Simulation summary

r2SCAN+rVV10 run on methyl-terminated amorphous SiO₂ with residual OH (2.8 Si-CH₃ and 1.4 OH per nm²), a model of SiOCH, reaction OH* + BuPO3H2 → O2P(OH)Bu* + H2O (BuPO3H2 = butylphosphonic acid), 1.45 nm² cell (remark: one patch of a glass that a learned potential made; the slab may have a lower form) finished: length of the new Si-O bond in the product = 1.62 Å
r2SCAN+rVV10 run on Cl-passivated Si(001)-(2×1), reaction GeH4(g) + Cl* → GeH3* + HCl(g) (exchange with a surface group; the two bonds swap partners) at a surface Si atom, 2.36 nm² cell finished: length of the new Ge-Si bond in the product = 2.39 Å
PBEsol + defect scattering theory run on Ru in P63/mmc, Hf on Ru's site finished: residual resistivity in the dilute limit (averaged over directions) = 4.44 μΩ cm per at.%
HSE06//r2SCAN+rVV10 run on surface obtained from bare a-InGaZnO₄ by exchanging 3.4 O per nm² for 2 F apiece, reaction O(surface) + F2(g) → 2 F(surface) + 1/2 O2(g), 1.16 nm² cell (remark: not checked against measurements; a rebuilt layer, which a real surface needn't reach; one patch of a glass that a learned potential made) finished: mean reaction energy (from zero up to this coverage) = -4.95 eV
rev-vdW-DF2 on r2SCAN+rVV10 geometries run on one Sn atom on free-standing pristine hexagonal bilayer SiO2 (remark: not checked against measurements) finished: barrier to pass through the sheet from where it lands = 1.73 eV
r2SCAN+rVV10 run on hydroxylated m-HfO₂(1̄11) with terminal and bridging OH coverages of 2.3 and 2.3 nm⁻², F atom (bonded to Hf of the surface) of intact adsorbed ClF3, coverage 0.76 per nm² (remark: partly dissociated, with a bond stretched by over 18%; at best metastable, as a reacted form is lower) finished: bond length F-Hf (to the surface) = 2.09 Å, height above the adsorbate-free surface's top heavy atom = 0.4 Å
ωB97M-V//ωB97X-D3(BJ) run on gas-phase reaction SiHF₂Br⁻ → SiHF₂ + Br⁻ (remark: not checked against measurements) finished: dissociation energy at 0 K = 1.08 eV
r2SCAN+rVV10//rev-vdW-DF2 run on Mo(PhEt)2 adsorbed on Mo(110), PhEt: ethylbenzene (remark: the same calculation in rev-vdW-DF2 missed its lab check on binding energies) finished: harmonic free energy of adsorption at 10 Pa (200 °C) = -1.18 eV, harmonic free energy of adsorption at 10 Pa (300 °C) = -0.88 eV, harmonic free energy of adsorption at 10 Pa (400 °C) = -0.59 eV